{"formula": "BiSbSeTe₂", "sg": "No. 160", "case": "at 6 GPa", "xc": "TASK", "theoretical band gap [eV]": 0.16}
{"formula": "Mg₃SSeTe", "sg": "No. 156", "case": "at 0.5 GPa", "xc": "HSE03", "theoretical band gap [eV]": 2.08}
{"formula": "Pt₂Cu₃", "sg": "No. 166", "case": "(112̄0) in-plane biaxial strain of +2%, no out-of-plane cell relaxation", "xc": "PBEsol", "theoretical band gap [eV]": 0.00}
{"formula": "Li₆CdCl₈", "sg": "No. 225", "xc": "PBE", "theoretical band gap [eV]": 4.18}